Simulation summary

HSE06 on r2SCAN geometries gives an O atom (bonded to 2 In and 1 Ga; 3.18 Å from the defect) at an O vacancy (charge 0; the missing O was bonded to 1 In and 3 Zn; nearest metals Zn at 1.6 Å, Zn at 1.8 Å, In at 1.9 Å, Zn at 2.5 Å and Ga at 3.3 Å) in amorphous-phase InGaZnO4 (remark: such values missed their lab check; a learned potential made the glass) an oxygen-17 quadrupolar coupling C_Q of 4.82 MHz.

r²SCAN predicts that an O atom (bonded to 2 In and 1 Ga; 3.43 Å from the defect) at interstitial H (charge +1; as a hydroxyl; nearest metals Ga at 2.6 Å, In at 2.6 Å, Ga at 2.7 Å, In at 2.8 Å and In at 3.0 Å) in amorphous indium gallium zinc oxide with an atomic ratio of In:Ga:Zn = 2:3:1 (remark: such values missed their lab check; a learned potential made the glass) has an oxygen-17 quadrupolar coupling C_Q of 5.00 MHz and a η (EFG) of 0.18.

HSE06 on r2SCAN geometries predicts that an O atom (bonded to 2 Ga and 2 Zn at 1.90 to 2.12 Å) in amorphous indium gallium zinc oxide with an atomic ratio of In:Ga:Zn = 1:3:6 (pristine, quenched model 4) (remark: such values missed their lab check; a learned potential made the glass; the sign means little, as η is near 1) has an oxygen-17 quadrupolar coupling C_Q of 2.27 MHz.

HSE06 on r2SCAN geometries predicts that an O atom (bonded to 1 In, 1 Ga and 1 Zn; 3.93 Å from the defect) at interstitial H (charge +1; as a hydroxyl; nearest metals Ga at 2.4 Å, Zn at 2.5 Å, Zn at 2.8 Å, Zn at 2.9 Å and Zn at 2.9 Å) in amorphous indium gallium zinc oxide with an atomic ratio of In:Ga:Zn = 1:3:2 (remark: such values missed their lab check; a learned potential made the glass) has an oxygen-17 quadrupolar coupling C_Q of 5.14 MHz.

HSE06 on r2SCAN geometries predicts that an O atom (bonded to 3 In and 1 Zn; 3.91 Å from the defect) at interstitial H (charge +1; as a hydroxyl; nearest metals In at 2.5 Å, Ga at 2.7 Å, In at 2.7 Å, In at 2.9 Å and Ga at 2.9 Å) in amorphous indium gallium zinc oxide with an atomic ratio of In:Ga:Zn = 2:1:2 (remark: such values missed their lab check; a learned potential made the glass) has an oxygen-17 quadrupolar coupling C_Q of 3.73 MHz.

r²SCAN gives an O atom (bonded to 1 In, 1 Ga and 1 Zn; to 2 In and 1 Ga without the defect; 2.48 Å from the defect) at interstitial H (charge -1; as H on metal; nearest metals In at 1.8 Å, In at 2.0 Å, Ga at 2.8 Å, Zn at 3.3 Å and Zn at 3.4 Å) in amorphous indium gallium zinc oxide with an atomic ratio of In:Ga:Zn = 4:2:3 (remark: such values missed their lab check; a learned potential made the glass; usually not the lowest form at this charge; includes a lasting rearrangement of the glass) an oxygen-17 quadrupolar coupling C_Q of 4.57 MHz and a η (EFG) of 0.80.

HSE06 on r2SCAN geometries predicts that an O atom (bonded to 3 In and 1 Ga; 3.76 Å from the defect) at an O vacancy (charge +2; the missing O was bonded to 2 In, 1 Ga and 1 Zn; nearest metals In at 2.1 Å, In at 2.3 Å, Ga at 2.4 Å, Zn at 2.9 Å and Ga at 3.3 Å) in amorphous indium gallium zinc oxide with an atomic ratio of In:Ga:Zn = 3:1:2 (remark: such values missed their lab check; a learned potential made the glass; includes a lasting rearrangement of the glass) has an oxygen-17 quadrupolar coupling C_Q of 3.20 MHz.

HSE06 on r2SCAN geometries gives an O atom (bonded to 3 Ga; 3.60 Å from the defect) at an O vacancy holding one H (charge +1; as H on metal; the missing O was bonded to 4 Ga; nearest metals Ga at 1.8 Å, Ga at 2.0 Å, Ga at 2.2 Å, Ga at 2.2 Å and Ga at 3.3 Å) in non-crystalline In-Ga oxide of metal composition In:Ga = 1:2 (remark: such values missed their lab check; a learned potential made the glass) an oxygen-17 quadrupolar coupling C_Q of 6.24 MHz.

HSE06 on r2SCAN geometries gives an O atom (bonded to 1 Ga and 2 Zn; 3.32 Å from the defect) at interstitial H (charge -1; as H on metal; nearest metals In at 1.8 Å, Ga at 2.4 Å, In at 2.6 Å, In at 3.2 Å and Zn at 3.4 Å) in amorphous indium gallium zinc oxide with an atomic ratio of In:Ga:Zn = 2:1:1 (remark: such values missed their lab check; a learned potential made the glass; usually not the lowest form at this charge; includes a lasting rearrangement of the glass) an oxygen-17 quadrupolar coupling C_Q of 5.48 MHz.

r²SCAN gives an O atom (bonded to 2 In and 1 Ga; 2.41 Å from the defect) at interstitial H (charge -1; as a hydroxyl; nearest metals Ga at 2.3 Å, In at 2.5 Å, In at 2.5 Å, In at 2.8 Å and Ga at 2.9 Å) in amorphous indium gallium zinc oxide with an atomic ratio of In:Ga:Zn = 3:1:1 (remark: such values missed their lab check; a learned potential made the glass; it may ionize in a larger cell; metals trap two of the electrons, and in HSE06 such forms are almost never as stable as charge +1; includes a lasting rearrangement of the glass; the sign means little, as η is near 1) an oxygen-17 quadrupolar coupling C_Q of -5.06 MHz and a η (EFG) of 0.95.

LAK on r2SCAN geometries predicts that an O atom (bonded to 2 In and 1 Ga; 2.75 Å from the defect) at interstitial H (charge -1; as H on metal; nearest metals In at 1.9 Å, In at 1.9 Å, Zn at 3.0 Å, Ga at 3.3 Å and In at 3.4 Å) in amorphous In-Ga-Zn oxide (In:Ga:Zn = 2:2:1) (remark: such values missed their lab check; a learned potential made the glass; usually not the lowest form at this charge) has an oxygen-17 quadrupolar coupling C_Q of 4.46 MHz.

HSE06 on r2SCAN geometries gives an O atom (bonded to 2 In and 1 Ga; 2.85 Å from the defect) at an O vacancy holding two H (charge +2; as one H on metal and a hydroxyl; the missing O was bonded to 2 In and 1 Zn; nearest metals In at 2.0 Å, In at 2.1 Å, Zn at 2.3 Å, In at 3.2 Å and Zn at 3.3 Å) in amorphous indium gallium zinc oxide with an atomic ratio of In:Ga:Zn = 5:1:3 (remark: such values missed their lab check; a learned potential made the glass) an oxygen-17 quadrupolar coupling C_Q of 4.52 MHz.

r²SCAN gives an O atom (bonded to 3 In; 3.54 Å from the defect) at interstitial H (charge -1; as a hydroxyl; nearest metals In at 2.6 Å, In at 2.6 Å, In at 2.8 Å, In at 2.9 Å and In at 3.0 Å) in amorphous indium gallium zinc oxide with an atomic ratio of In:Ga:Zn = 10:1:1 (remark: such values missed their lab check; a learned potential made the glass; it may ionize in a larger cell; metals trap two of the electrons, and in HSE06 such forms are almost never as stable as charge +1; includes a lasting rearrangement of the glass) an oxygen-17 quadrupolar coupling C_Q of 1.59 MHz and a η (EFG) of 0.69.

LAK on r2SCAN geometries predicts that an O atom (bonded to 1 Ga and 3 Zn at 1.87 to 2.03 Å) in amorphous Ga-Zn oxide (Ga:Zn = 1:5) (defect-free, quenched sample 1) (remark: such values missed their lab check; a learned potential made the glass; the sign means little, as η is near 1) has an oxygen-17 quadrupolar coupling C_Q of -2.43 MHz.

r²SCAN predicts that an O atom (bonded to 1 In and 2 Ga; 3.63 Å from the defect) (the higher in coupling of 2 such) at an O vacancy holding two H (charge 0; as two H on metals; the missing O was bonded to 1 Ga and 3 Zn; nearest metals Zn at 1.7 Å, Zn at 1.9 Å, Zn at 1.9 Å, Ga at 2.4 Å and In at 3.5 Å) in amorphous indium gallium zinc oxide with an atomic ratio of In:Ga:Zn = 1:2:1 (remark: such values missed their lab check; a learned potential made the glass; includes a lasting rearrangement of the glass) has an oxygen-17 quadrupolar coupling C_Q of 6.08 MHz and a η (EFG) of 0.46.

HSE06 on r2SCAN geometries predicts that an O atom (bonded to 1 Ga and 3 Zn; 3.81 Å from the defect) at interstitial H (charge -1; as H on metal; nearest metals Ga at 1.6 Å, Ga at 2.4 Å, Ga at 2.9 Å, Ga at 3.0 Å and Zn at 3.1 Å) in non-crystalline Ga-Zn oxide of metal composition Ga:Zn = 5:1 (remark: such values missed their lab check; a learned potential made the glass; usually not the lowest form at this charge) has an oxygen-17 quadrupolar coupling C_Q of 2.96 MHz.

LAK on r2SCAN geometries gives an O atom (bonded to 1 In and 2 Ga; 3.82 Å from the defect) at interstitial H (charge +1; as a hydroxyl; nearest metals Ga at 2.5 Å, In at 2.7 Å, Ga at 2.9 Å, Ga at 3.2 Å and In at 3.2 Å) in non-crystalline In-Ga oxide of metal composition In:Ga = 3:1 (remark: such values missed their lab check; a learned potential made the glass) an oxygen-17 quadrupolar coupling C_Q of 5.78 MHz.

LAK on r2SCAN geometries predicts that an O atom (bonded to 1 In and 2 Ga; to 2 In and 2 Ga without the defect; 1.96 Å from the defect) at interstitial H (charge -1; as a hydroxyl; nearest metals Zn at 2.5 Å, Ga at 2.5 Å, In at 2.7 Å, In at 2.8 Å and Ga at 3.0 Å) in amorphous indium gallium zinc oxide with an atomic ratio of In:Ga:Zn = 3:2:1 (remark: such values missed their lab check; a learned potential made the glass; metals trap two of the electrons, and in HSE06 such forms are almost never as stable as charge +1; the sign means little, as η is near 1) has an oxygen-17 quadrupolar coupling C_Q of -2.61 MHz.

LAK on r2SCAN geometries gives an O atom (bonded to 1 In and 3 Zn; 3.32 Å from the defect) at interstitial H (charge -1; as a hydroxyl; nearest metals Zn at 2.2 Å, Zn at 2.7 Å, In at 2.7 Å, Zn at 2.7 Å and Zn at 2.8 Å) in amorphous indium gallium zinc oxide with an atomic ratio of In:Ga:Zn = 1:1:4 (remark: such values missed their lab check; a learned potential made the glass; it may ionize in a larger cell; metals trap two of the electrons, and in HSE06 such forms are almost never as stable as charge +1) an oxygen-17 quadrupolar coupling C_Q of 2.86 MHz.

LAK on r2SCAN geometries gives an O atom (bonded to 3 Ga at 1.84 to 1.89 Å) in non-crystalline Ga-Zn oxide of metal composition Ga:Zn = 1:1 (pristine, quenched model 2) (remark: such values missed their lab check; a learned potential made the glass) an oxygen-17 quadrupolar coupling C_Q of 5.74 MHz.

HSE06 on r2SCAN geometries predicts that an O atom (bonded to 4 Ga; to 3 Ga without the defect; 3.56 Å from the defect) at an O vacancy holding two H (charge +2; as one H on metal and a hydroxyl; the missing O was bonded to 3 Ga; nearest metals Ga at 1.8 Å, Ga at 1.8 Å, Ga at 2.6 Å, Ga at 3.1 Å and Ga at 3.5 Å) in amorphous-phase Ga2O3 (remark: such values missed their lab check; a learned potential made the glass; the sign means little, as η is near 1) has an oxygen-17 quadrupolar coupling C_Q of 2.44 MHz.

r²SCAN gives an O atom (neighbours Zn at 1.95 Å (which has 4 O), Zn at 2.00 Å (4 O), Zn at 2.02 Å (4 O), Zn at 2.12 Å (3 O); 3.7 Å from the defect) at an O vacancy (charge 0; the missing O was bonded to 2 In and 2 Zn; nearest metals In at 1.4 Å, Zn at 2.1 Å, In at 2.7 Å, Zn at 3.2 Å and Zn at 3.3 Å) in non-crystalline In-Zn oxide of metal composition In:Zn = 1:3 (remark: such values missed their lab check; a learned potential made the glass; includes a lasting rearrangement of the glass) an oxygen-17 quadrupolar coupling C_Q of 1.50 MHz and a η (EFG) of 0.86.

HSE06 on r2SCAN geometries predicts that an O atom (bonded to 1 In and 2 Ga; 2.70 Å from the defect) at an O vacancy holding two H (charge +2; as one H on metal and a hydroxyl; the missing O was bonded to 2 In and 1 Ga; nearest metals Ga at 1.9 Å, In at 2.3 Å, In at 2.3 Å, Ga at 3.6 Å and In at 3.7 Å) in amorphous In-Ga oxide (In:Ga = 1:1) (remark: such values missed their lab check; a learned potential made the glass) has an oxygen-17 quadrupolar coupling C_Q of 6.10 MHz.

HSE06 on r2SCAN geometries predicts that an O atom (bonded to 3 In and 1 Zn at 2.04 to 2.19 Å) in amorphous indium gallium zinc oxide with an atomic ratio of In:Ga:Zn = 4:1:1 (pristine, quenched model 1) (remark: such values missed their lab check; a learned potential made the glass) has an oxygen-17 quadrupolar coupling C_Q of -2.10 MHz.

LAK on r2SCAN geometries predicts that an O atom (neighbours Ga at 1.90 Å (which has 4 O), Ga at 1.94 Å (3 O), Zn at 1.97 Å (4 O), Zn at 2.12 Å (4 O); 2.9 Å from the defect) at interstitial H (charge -1; as H on metal; nearest metals Ga at 1.6 Å, Ga at 1.9 Å, Ga at 2.6 Å, Zn at 2.7 Å and Zn at 3.2 Å) in non-crystalline Ga-Zn oxide of metal composition Ga:Zn = 2:1 (remark: such values missed their lab check; a learned potential made the glass; usually not the lowest form at this charge; the sign means little, as η is near 1) has an oxygen-17 quadrupolar coupling C_Q of 2.86 MHz and a η (EFG) of 0.98.

HSE06 on r2SCAN geometries predicts that an O atom (bonded to 1 In, 1 Ga and 1 Zn; 2.83 Å from the defect) at an O vacancy holding two H (charge 0; as two H on metals; the missing O was bonded to 1 In, 1 Ga and 2 Zn; nearest metals In at 1.9 Å, Zn at 2.4 Å, Zn at 2.4 Å, Ga at 2.7 Å and Zn at 3.4 Å) in amorphous indium gallium zinc oxide with an atomic ratio of In:Ga:Zn = 1:1:2 (remark: such values missed their lab check; a learned potential made the glass; includes a lasting rearrangement of the glass) has an oxygen-17 quadrupolar coupling C_Q of 5.25 MHz.